HSE gives Zr on Hf's site next to interstitial Li in monoclinic HfO2 in P21/c a complex binding energy for Zr$_{\mathrm{Hf}}^{0}$ + Li$_{\mathrm{i}}^{+1}$ ⇌ (Zr$_{\mathrm{Hf}}$-Li$_{\mathrm{i}}$)$^{+1}$ (energy released on pairing) of 0.01 eV.
HSE gives Cl$_{\mathrm{O}}$-V$_{\mathrm{Zr}}$ in monoclinic ZrO$_2$ in P2$_1$/c (remark: Cl_O–v_Zr(+1) can rearrange into a lower defect; the host may rearrange around Cl_O–v_Zr(+1); Cl_O–v_Zr can rearrange into a lower defect; the host may rearrange around v_Zr(0); v_Zr can rearrange into a lower defect) a complex binding energy for Cl$_{\mathrm{O}}^{+1}$ + V$_{\mathrm{Zr}}^{0}$ ⇌ (Cl$_{\mathrm{O}}$-V$_{\mathrm{Zr}}$)$^{+1}$ (energy released on pairing) of 2.00 eV.
r²SCAN predicts that P on Si's site next to Ti on Si's site in 4H-SiC in P63mc has a complex binding energy for P$_{\mathrm{Si}}^{+1}$ + Ti$_{\mathrm{Si}}^{0}$ ⇌ (P$_{\mathrm{Si}}$-Ti$_{\mathrm{Si}}$)$^{+1}$ (energy released on pairing) of 0.03 eV and a complex binding energy for P$_{\mathrm{Si}}^{+1}$ + Ti$_{\mathrm{Si}}^{-1}$ ⇌ (P$_{\mathrm{Si}}$-Ti$_{\mathrm{Si}}$)$^{0}$ (energy released on pairing) of 0.58 eV.
HSE gives Ca$_{\mathrm{Ga}}$-Zn$_{\mathrm{Ga}}$ in monoclinic Ga$_2$O$_3$ a complex binding energy for Ca$_{\mathrm{Ga}}^{0}$ + Zn$_{\mathrm{Ga}}^{0}$ ⇌ (Ca$_{\mathrm{Ga}}$-Zn$_{\mathrm{Ga}}$)$^{0}$ (energy released on pairing) of 0.39 eV, a complex binding energy for Ca$_{\mathrm{Ga}}^{-1}$ + Zn$_{\mathrm{Ga}}^{0}$ ⇌ (Ca$_{\mathrm{Ga}}$-Zn$_{\mathrm{Ga}}$)$^{-1}$ (energy released on pairing) of 0.17 eV and a complex binding energy for Ca$_{\mathrm{Ga}}^{-1}$ + Zn$_{\mathrm{Ga}}^{-1}$ ⇌ (Ca$_{\mathrm{Ga}}$-Zn$_{\mathrm{Ga}}$)$^{-2}$ (energy released on pairing) of -0.40 eV.